{"formula": "monoclinic Ca5Rh2", "sg": "No. 15", "xc": "r²SCAN", "magnetization M [μB/atom]": 0.00}
{"formula": "chalcopyrite copper aluminum disulfide", "case": "temperature: 900, carriers: electrons, doping: 19", "xc": "r²SCAN", "AMSET-calculated n-type mobility at 900 K along the axis with the second-highest mobility [cm² V⁻¹ s⁻¹]": 33, "relative contribution of polar optical phonons to electron scattering in the pure crystal at 900 K [%]": 94, "polar optical phonon scattering rate of electrons in the pure crystal at 900 K [per ps]": 113.5, "μe (n = 10¹⁹ cm⁻³, 900 K, AMSET) [cm² V⁻¹ s⁻¹]": 26, "n-type electrical conductivity from AMSET at a carrier density of 10¹⁹ cm⁻³ and T = 900 K [S/cm]": 41, "n-type PF_max at 900 K (AMSET, best axis) [μW/(cm K²)]": 28.6}
{"formula": "orthorhombic SrMnO2I", "sg": "No. 63", "xc": "Boltzmann equation in r2SCAN+U", "κC/(κP + κC) at room temperature (r2SCAN+U phonon BTE) [%]": 4.21, "mean relative phonon linewidth at room temperature (BTE, r2SCAN+U) [%]": 2.02}
{"formula": "monoclinic Zr8C4N3", "sg": "No. 12", "xc": "r2SCAN+rVV10", "crystallographic density Dx [g/cm^3]": 6.77, "energy relative to competing phases [meV/atom]": 20, "cohesive energy per atom [eV atom⁻¹]": 7.64, "DOS(EF) [per eV per atom]": 0.24}
{"formula": "monoclinic InAsSe", "sg": "No. 11", "xc": "r2SCAN+rVV10", "V/N [Å³/atom]": 27.2}
{"formula": "Nd2O2(CO3)", "sg": "Cmcm", "xc": "r²SCAN", "V/N [Å³/atom]": 13.6}
{"formula": "cubic La3BiO (211) surface", "sg": "No. 221", "xc": "r2SCAN+rVV10", "surface energy σ [J/m^2]": 1.01}
{"formula": "orthorhombic MgZr3O", "sg": "No. 63", "xc": "r²SCAN", "formation energy [eV atom⁻¹]": -1.13}
{"formula": "TbS", "sg": "Fm-3m", "case": "(100) surface", "xc": "r²SCAN", "surface energy σ [J/m^2]": 0.67}
{"formula": "rhombohedral Sc3GaS6 (0001) surface", "sg": "No. 146", "xc": "r²SCAN", "surface energy σ [J/m^2]": 0.13}
{"formula": "monoclinic Sr4GeI4", "sg": "No. 12", "xc": "HSE06", "calculated lowest direct bandgap [eV]": 1.01}
{"formula": "LaGaTe2", "sg": "P21/m", "case": "(011) surface", "xc": "r2SCAN+rVV10", "ionization potential [eV]": 4.80}
{"formula": "monoclinic Ag2BeSiS4", "sg": "No. 7", "xc": "r2SCAN+rVV10", "crystallographic density Dx [g/cm^3]": 4.17, "energy relative to competing phases [meV/atom]": 7, "cohesive energy per atom [eV atom⁻¹]": 4.07}
{"formula": "tetragonal BeInAlTe4", "sg": "No. 82", "xc": "r²SCAN", "bulk modulus [GPa]": 34}
{"formula": "TiNi2", "sg": "Fd-3m", "xc": "r²SCAN", "bulk modulus [GPa]": 199}
{"formula": "tetragonal FePd7", "sg": "No. 139", "xc": "r²SCAN", "V/N [Å³/atom]": 14.7}